At the CHGNet 0.3.0 (machine-learned potential) level, Sr4ZrPb3O12 (P-1) ((010)-plane biaxial strain: -0.8%) shows a volume of 15.0 Å³ per atom. At the DFT (LDA) level, CaZrN2 (R-3m) shows a volume of 12.7 Å³ per atom. At the DFT (r2SCAN) level, V4InGaC2 (P-6m2) shows an a of 2.965 Å, a cell parameter along the c axis of 13.15 Å, a theoretical density of 6.840 g/cm³ and an average nearest-neighbor distance ⟨dNN⟩ of 2.213 Å. According to hybrid DFT (HSE06), YVN2 (R-3m) (on the lattice of YTaN2) (remark: doubtful: the cell isn't fully relaxed) has a calculated electronic band gap of 0.26 eV. At the r²SCAN+rVV10 level, Te2O2I7Br (P1) (remark: without LO-TO splitting) shows a top zone-centre optical mode of 833 1/cm. At the hybrid DFT (HSE06) level, NbRuMo2 (F-43m) shows a formation energy per atom of -0.07 eV/atom. According to r²SCAN+SOC, Co4PtNi (P6/mmm) (at 12 GPa) has a net magnetization of 1.47 Bohr magnetons per atom. According to PET-MAD-S 1.6 (machine-learned potential), In3Ga2P5 (Imm2) has a bulk modulus of 70 GPa. At the DFT (r2SCAN) level, Zr2Hf2CoIrSi4 (C222) (lattice parameters set to Zr2Ta2CoIrSi4 values) shows a lowest Γ-point phonon frequency excluding acoustic modes (imaginary reported as negative) of 54.93 1/cm. According to PET-OMat-S (machine-learned potential), ordered Cd0.75Zn0.25S (P-43m) (pressure: 3 GPa) has a κl,avg (300 K) of 9.844 W/(m K) and an isotopically pure lattice thermal conductivity κ_pure at 300 K, averaged over x, y and z of 10.38 W/(m K). According to hybrid DFT (HSE06), InGaPSb (P2_1/m) has a mean density of states in a window of roughly ±0.2 eV centred on EF of 0.258 states/eV per atom. According to SCAN+rVV10, K2TeO4 (I4/mmm) has a formation energy per atom of -1.65 eV/atom. At the revTPSS level, SrRh2GeAs (Fmm2) shows a mean density of states in a window of roughly ±0.4 eV centred on EF of 0.562 states/eV per atom. At the DFT (PBEsol) level, Cu3Ga2Al (P4/mmm) (remark: without LO-TO splitting) shows a top zone-centre optical mode of 319 1/cm. According to r²SCAN-L, VSi2 (Cmcm) has a mean density of states in a window of roughly ±0.2 eV centred on EF of 0.502 states/eV per atom. According to DFT (r2SCAN), SrPt4In (F-43m) has an electron-phonon interaction constant lambda of 0.363 and a mean free path le of conduction electrons at 300 K of 7.006 nm.